formula, space group, case, theory, remark, result
Mo1 O6 W1, P2_1/m, P21/m atomic arrangement with 33% mixed pairs, PBE, doubtful: it includes the strain energy of another functional's geometry, E_form -1.98 eV per atom
Ni1 Pd1, P-3m1, -, r2SCAN, -, cell volume per atom 13.1 Å³ per atom
PbFCl-type LaOI, P4/nmm, -, PBEsol, doubtful: it relaxed to a cell whose proportions differ from the given one's by over 8%, bulk modulus K 26 GPa
CuPt-ordered InGaP2, -, -, revPBE, doubtful: it includes the strain energy of another functional's geometry, E_form -0.31 eV per atom
Ag1 Se1 Te1 Zr1, R3m, -, PET-OMAD-S (machine-learned potential), -, elastic modulus C11 94.04 GPa; elastic modulus C12 41.41 GPa; elastic modulus C13 54.28 GPa; elastic modulus C33 87.53 GPa; elastic modulus C44 0.85 GPa
PtZnSn2, P-3m1, -, optB88-vdW, -, cell volume per atom 21.9 Å³ per atom
GeTiO4, Cmmm, on the lattice of GeSiO4, HSE06, -, calculated smallest direct gap 3.259 eV
Bi2 Fe1 O6 Sc1, R3, +6.75% [11-20]/[0001] shear strain, r2SCAN+rVV10, not the ground state, magnetic moment 0.50 μ_B/atom